Simulation summary

crystal  space group  case  theory  remark  surface formation energy [J m⁻²]
W3MnB4  Pmm2  (001) surface  r2SCAN meta-GGA  -  2.59
tetragonal Cd1 P4 Si2 Sr1  I-4, #82  (121) face  r2SCAN meta-GGA  -  0.62
orthorhombic As1 Ga1 Y2  Cmcm, #63  (010) face  r2SCAN meta-GGA  -  0.81
tetragonal As4 Ge1 In2 Zn1  I-42m, #121  (102) face  r2SCAN+rVV10  -  0.74
trigonal Bi1 Ge1 Te3  P-31m, #162  (0001) face  r2SCAN+D4  -  0.11
tetragonal Be1 Cu2 Si1 Te4  I-4, #82  (102) face  r2SCAN+rVV10  may be polar  0.61
melilite-type Ca2ZnGe2O7  -  (001) face  r2SCAN meta-GGA  -  0.99
Ba4N2Cl5  Immm  (121) surface  r2SCAN+rVV10  -  0.36
HfRh3B  Pm-3m  (211) surface  r2SCAN meta-GGA  -  2.41
suredaite (PbSnS3)  -  (001) face  r2SCAN+rVV10  -  0.31
monoclinic P2 Pb2 S6  P21/c, #14  (011) face  r2SCAN+rVV10  -  0.28
monoclinic Al9 Fe2  P21/c, #14  (011) face  r2SCAN meta-GGA  -  1.43
Ti4AlC3  P63/mmc  (10-12) surface  r2SCAN meta-GGA  -  2.35
trigonal Be2 Ni3 Si1  P-3m1, #164  (11-20) face, no spin  r2SCAN+rVV10  -  2.23
hexagonal Ir1 Ni1 Zr1  P63/mmc, #194  (10-12) face, no spin  r2SCAN meta-GGA  -  2.29
cubic ordered In0.75Ga0.25P  P-43m, #215  (311) face  r2SCAN+rVV10  -  0.70
tetragonal Ba2 La1 Pt1  P4/nmm, #129  (001) face  r2SCAN+rVV10  -  0.40
tetragonal PbBi2Nb2O9  -  (105) face  r2SCAN meta-GGA  -  0.68
AgHg2GaTe4  I-42m  (101) surface  r2SCAN+rVV10  perhaps lowered by a distortion  0.34
tetragonal Nb8 Tc1  I4/mmm, #139  (631) face  r2SCAN meta-GGA  -  2.65
orthorhombic ordered Cd0.8Zn0.2O  Cmc21, #36  (110) face  r2SCAN meta-GGA  -  0.97
HfSe2S  P21/m  (201) surface  r2SCAN+rVV10  perhaps lowered by a distortion  0.37
orthorhombic Ge5 Pd3 Pr2  Ibam, #72  (121) face  r2SCAN meta-GGA  -  1.09
monoclinic As2 Sc5 Se4  C2/m, #12  (10-1) face  r2SCAN+rVV10  -  0.68